First-principles data

Calculations on Sc3Zr2Co2 in C2/m (at 8 GPa) with DFT (r2SCAN) yield a volume of 18.0 Å³ per atom.

With DFT (r2SCAN), we obtain for barium platinate in P63/mmc a volume of 15.3 Å³ per atom.

Calculations on C22H24S2 in P-1 with DFT (LDA) (remark: doubtful) yield a mean electron effective mass of 4.77 electron masses.

With DFT (r2SCAN), we obtain for Nb2CrMn3Ru6 in C2/m a volume of 14.3 Å³ per atom.

With vdW-DF, we obtain for MoSi3C4 in Pmm2 (Pmm2 order) a density of states within about 0.4 eV of the Fermi level of 0.305 states/eV per atom.

Calculations on Ga2B2N3As in P3m1 with r2SCAN+rVV10 yield a lattice constant a of 2.626 Å, a lattice constant c of 16.99 Å, a density of 4.551 g/cm³, a mean distance to the nearest neighbour of 1.873 Å, a shortest distance from As to its first shell of neighbours of 1.924 Å and a longest distance from As to its first shell of neighbours of 1.924 Å.

Calculations on CsPo in Pbam (+2% biaxial strain in the (001) plane) with DD-r2SCANH yield a calculated band gap of 1.62 eV.

With DFT (LDA), we obtain for ZrTi2C3 in Immm (+2.4% shear strain between [100] and [001]) a density of states within about 0.2 eV of the Fermi level of 0.155 states/eV per atom.